First-principles data

We ran HSE06 on Y6Al2CrN3 [No. 12] (remark: not the ground state; doubtful: the cell and its end members may not have kept one structure) and found that its formation energy referenced to the R-3m phases of Y2CrN and Y2AlN is -2.106 meV atom⁻¹.